DFT results

KNa2PO3S (Cm), neutral K vacancy, 32-atom cell; DFT-r2SCAN; mean outward shift of the defect site's first shell of neighbours: 0.114 Å; largest shift of a host atom: 0.442 Å
tetragonal MgTiGa<sub>2</sub> (P4/mmm), neutral titanium vacancy, 32-atom cell; DFT-r2SCAN; mean outward shift of the defect site's first shell of neighbours: -0.049 Å; largest shift of a host atom: 0.213 Å